{"compound": "ordered Ba₂.₅Sr₀.₅S₂O", "space_group": "C2/m, #12", "method": "r²SCAN", "ΔEf [eV atom⁻¹]": -2.46}
{"compound": "C2 Nb3 Ti3", "space_group": "Pmm2, #25", "method": "PET-MAD-S 1.6 (machine-learned potential)", "ΔEf [eV atom⁻¹]": -0.44}